Simulation summary

## B at the fcc Ir Σ9 (114)[1-10] symmetric tilt GB, solute coverage of one atom per 1.25 nm²
DFT-r2SCAN results
remark: only its sign was checked against measurements; the parted cell's thin grains changed as it relaxed
Rice-Wang change in the work of separation per solute atom (negative if embrittling) (solute at its most stable site on either fracture surface): -0.71 eV
change in the work of separation per area (solute at its most stable site on either fracture surface): -0.09 J/m²

## Co at the (11-22)[1-100] symmetric tilt grain boundary of hcp Ru, solute coverage of one atom per 0.95 nm²
DFT-PBEsol results
remark: only its sign in r2SCAN was checked against measurements
Rice-Wang change in the work of separation per solute atom (negative if embrittling) (solute at its most stable site on either fracture surface): -0.28 eV

## In at the Mo(001)/TiN(001) coincidence interface, 1 solute per 0.79 nm², 8:9 surface unit cell match, twist angle 45°, TiN strain -0.7% and -0.7%
RPBE results
remark: the same calculation in r2SCAN missed its lab check; an idealized interface, with no sites tried inside the TiN
Rice-Wang change in the work of separation per solute atom (negative if embrittling) (solute on the TiN fracture surface): 0.92 eV

## Te at the fcc Cu Σ9 (221)[1-10] symmetric tilt GB, solute coverage of one atom per 0.77 nm²
DFT-PBEsol results
remark: only its sign in r2SCAN was checked against measurements
Rice-Wang change in the work of separation per solute atom (negative if embrittling) (solute at its most stable site on either fracture surface): -2.40 eV

## Co substituting for Al at the Σ3 (112)[1-10] symmetric tilt grain boundary in CsCl-type NiAl, one solute atom per 0.80 nm²
DFT-PBEsol results
remark: not checked against measurements
Rice-Wang change in the work of separation per solute atom (negative if embrittling) (solute at its most stable site on either fracture surface): 0.33 eV

## Al at the coincidence-site-lattice interface Ru(0001)/β-Si₃N₄(0001), 1 solute per 1.58 nm², 25:3 surface unit cell match, twist angle 30°, Si₃N₄ strain 2.6% and 2.6%
RPBE results
remark: the same calculation in r2SCAN missed its lab check; an idealized interface, with no sites tried inside the Si3N4
Rice-Wang change in the work of separation per solute atom (negative if embrittling) (solute on the Ru fracture surface): -0.11 eV

## F-segregated Mo(110)/Ru(0001) coincidence interface, 1 solute per 1.05 nm², 15:16 surface unit cell match, twist angle 24.7°, Ru strain 3% and 0.9%
RPBE results
remark: the same calculation in r2SCAN missed its lab check; an idealized interface, with no sites tried inside the Ru
Rice-Wang change in the work of separation per solute atom (negative if embrittling) (solute on the Mo fracture surface): -3.76 eV

## interstitial C at the Σ5 (210)[001] symmetric tilt grain boundary in RuAl with the CsCl structure, solute coverage of one atom per 1.19 nm²
DFT-PBEsol results
remark: not checked against measurements
Rice-Wang change in the work of separation per solute atom (negative if embrittling) (solute left where the cleavage finds it): -0.59 eV

## fluorine segregated at the Rh(111)∥TiN(001) coincidence interface, 1 solute per 1.00 nm², 16:11 surface unit cell match, twist angle 4.3°, TiN strain 2.4% and -0.8%
RPBE results
remark: the same calculation in r2SCAN missed its lab check; an idealized interface, with no sites tried inside the TiN
Rice-Wang change in the work of separation per solute atom (negative if embrittling) (solute on the TiN fracture surface): -2.92 eV

## W substituting for Ir at the Σ5 (310)[001] symmetric tilt grain boundary in CsCl-type IrAl, one solute atom per 0.85 nm²
RPBE results
remark: not checked against measurements
Rice-Wang change in the work of separation per solute atom (negative if embrittling) (solute at its most stable site on either fracture surface): 0.55 eV

## Hf at the Σ5 (310)[001] symmetric tilt grain boundary in bcc Mo, one solute atom per 0.78 nm²
DFT-PBEsol results
remark: only its sign in r2SCAN was checked against measurements
Rice-Wang change in the work of separation per solute atom (negative if embrittling) (solute at its most stable site on either fracture surface): -0.61 eV

## Ti at the coincidence interface of Ru(0001) with TiN(001), one solute atom per 1.01 nm², matched at 16:11 surface cells, rotated by 4.3°, TiN strained by 3.1% and -0.2%
DFT-PBEsol results
remark: the same calculation in r2SCAN missed its lab check; an idealized interface, with no sites tried inside the TiN
Rice-Wang change in the work of separation per solute atom (negative if embrittling) (solute on the Ru fracture surface): 0.27 eV